DFT results

With PET-OMat-S (machine-learned potential), we obtain for LaAlTa2O8 (Imm2) (remark: without LO-TO splitting) a highest phonon wavenumber at q = 0 (without LO–TO splitting) of 831 cm^-1.
Calculations on Au2MnGeSe4 (I-42m) with HSE06 yield a formation energy from the elements of -0.32 eV/atom.
With HSE06, we obtain for Cs2TeI4 (I4/mmm) a lowest zone-centre optic mode frequency (negative when imaginary) of 17.79 cm^-1.
With SevenNet-0 (machine-learned potential), we obtain for CaCu2Pb2Sc (P-3m1, trigonal) (+0.5% biaxial strain in the (0001) plane) (remark: without LO-TO splitting) a highest phonon wavenumber at q = 0 (without LO–TO splitting) of 164 cm^-1.
Calculations on Ca3LaPd2Zn4 (C2, monoclinic) with r2SCAN yield a polycrystalline longitudinal elastic wave velocity v_l of 3.963 km/s, a transverse acoustic velocity v_T in polycrystalline form of 2.040 km/s and an elastic Debye temperature θ_D of 242.4 K.
With r2SCAN, we obtain for AlCTi2 (R-3m, rhombohedral) an atomic volume of 13.9 Å³ per atom.
Calculations on HgS4Zn3 (P-43m, cubic) with r2SCAN yield a ρ of 5.181 g cm⁻³, an average nearest-neighbour interatomic distance of 2.370 Å, a length of lattice vector a of 5.521 Å and a mean distance d_avg of the 4 nearest atoms from the Hg site of 2.530 Å.
Calculations on HfLa2Y (Pmmm, orthorhombic) with rev-vdW-DF2 yield a density of states within about 0.2 eV of the Fermi energy of 1.244 states/eV per atom and a mean Fermi velocity ⟨v_F⟩ of 3.200 10⁵ m/s.
With HISS, we obtain for At2FY (Cm, monoclinic) a calculated bandgap of 3.28 eV.
With r2SCAN, we obtain for GaMnSi (I4/mmm, tetragonal) (+2% biaxial strain in the (001) plane) a lowest zone-centre optic mode frequency (negative when imaginary) of 87.62 cm^-1.
With PBEsol, we obtain for SnTi2Zn (P4/mmm, tetragonal) (on the lattice of Ti2ZnAl) a phonon-limited in-plane resistivity ρ_ab at 300 K of 20.04 μΩ cm, a phonon-limited resistivity along the c axis at 300 K of 46.66 μΩ cm, a total EPC strength λ of 0.398 and an electronic MFP λ_e (T = 300 K) of 4.499 nm.
Calculations on Au3Fe6IrRh2 (C2/m, monoclinic) with PBEsol yield a ΔH_mix relative to Fe2RhAu (P4/mmm) and Fe2IrAu (P4/mmm) of -0.892 meV atom⁻¹, a Hill-averaged Poisson ratio of 0.306, a polycrystalline longitudinal elastic wave velocity v_l of 4.861 km/s, a transverse acoustic velocity v_T in polycrystalline form of 2.571 km/s and an elastic Debye temperature θ_D of 359.1 K.
With PET-MAD-S 1.6 (machine-learned potential), we obtain for AlCaSr (P4/nmm, tetragonal) (remark: without LO-TO splitting) a highest phonon wavenumber at q = 0 (without LO–TO splitting) of 250 cm^-1.
Calculations on O8SnV3 (Immm, orthorhombic) with r2SCAN yield a density of states within about 0.4 eV of the Fermi energy of 0.242 states/eV per atom, a spin polarization P close to the Fermi level of 99.88 %, a highest Gamma-point phonon wavenumber of the calculated cell of 781.2 cm^-1 and a largest atomic spin magnetic moment of 0.954 μ_B.
Calculations on GeMn2 (P63/mmc, hexagonal) (+1.5% shear strain between [0001] and [11-20]) with r2SCAN yield a total magnetic moment per atom of 2.14 μB/atom.
Calculations on magnesium metastannate (P21/m, monoclinic) (+3% biaxial strain in the (001) plane, other dimensions held) with HSE06+D3(BJ) yield a calculated bandgap of 3.37 eV. Measurements on MgSnO3 (phase not stated) find an optical gap of 3.38 eV (film, direct allowed, spray-deposited from 1:1 Mg:Sn solution, annealed at 500 C, Tauc plot).
Calculations on CdPSb (P1, triclinic) with r2SCAN+SOC yield an atomic volume of 26.8 Å³ per atom.
Calculations on PtS4Se2Zr2 (P3m1, trigonal) with MACE-MPA-0+D3(BJ) (machine-learned potential) yield a VRH shear modulus G of 24.11 GPa, a Young's modulus (Voigt–Reuss–Hill average) of 60.29 GPa, a C11 of 137.1 GPa, a C12 of 35.67 GPa, a C13 of 14.86 GPa and a C33 of 36.38 GPa.
With r2SCAN, we obtain for GeSi4Sn (P3m1, trigonal) (at 4 GPa) a length of lattice vector a of 3.940 Å, a unit-cell parameter c of 9.706 Å, a ρ of 3.865 g cm⁻³, an average nearest-neighbour interatomic distance of 2.376 Å, a minimum distance from Ge to its nearest neighbors of 2.378 Å and a distance from germanium to the furthest atom in its first coordination sphere of 2.399 Å.
With PBEsol, we obtain for Y6Pd2LiZn3 (I4mm) a K_0 of 68 GPa.
Calculations on Cu2Ga2MgTi (P-3m1, trigonal) with r2SCAN+D3(BJ)-ATM+SOC yield a density of states within about 0.2 eV of the Fermi energy of 0.313 states/eV per atom.
Calculations on C8LaY3 (Immm, orthorhombic) with HSE06 yield a K_0 of 113 GPa.
With PBEsol, we obtain for D1a Ni4W (+2.4% uniaxial strain along [110]) a lowest zone-centre optic mode frequency (negative when imaginary) of 177.2 cm^-1.
With HISS+SOC, we obtain for Nb2P3 (P-6m2, hexagonal) a density of states within about 0.2 eV of the Fermi energy of 0.532 states/eV per atom.
With PBEsol, we obtain for Mn2Sb2Sr (P-3m1, trigonal) (remark: not the ground state) a total magnetic moment per atom of 1.33 μB/atom.
Calculations on AlIrLiTa (F-43m, cubic) (at 8 GPa) with vdW-DF3-opt1 yield a calculated bandgap of 0.33 eV.
Calculations on Al3BPSb3 (R3m, rhombohedral) with r2SCAN yield an atomic volume of 25.1 Å³ per atom.
Calculations on AuCl6Zr (P-1, triclinic) (-1% biaxial strain in the (010) plane) with r2SCAN+D3(BJ) yield a length of lattice vector a of 5.935 Å, a lattice parameter b of 6.473 Å, a unit-cell parameter c of 6.550 Å, a ρ of 4.185 g cm⁻³, an average nearest-neighbour interatomic distance of 2.417 Å and a minimum distance from Au to its nearest neighbors of 2.425 Å.
With PBEsol, we obtain for AlB6N4P3 (R3m) (+1.5% biaxial strain in the (0001) plane) (remark: without LO-TO splitting) a highest phonon wavenumber at q = 0 (without LO–TO splitting) of 1129 cm^-1.
Calculations on AsB5N2P2 (I-4m2, tetragonal) (at 2.5 GPa) with BEEF-vdW yield an atomic volume of 9.6 Å³ per atom.
With r2SCAN, we obtain for HfLaO6Ta (P42nm, tetragonal) a calculated direct band gap of 3.844 eV.
Calculations on AsBi3Tl4 (P-43m, cubic) with PBEsol+D3 yield a density of states within about 0.2 eV of the Fermi energy of 0.240 states/eV per atom.